Calculated properties

## Ba2RuNbO6 (P4/mmm), +3% biaxial strain in the (110) plane
hybrid DFT (HSE06) results
maximum spin magnetic moment on a single atom: 0.828 μ_B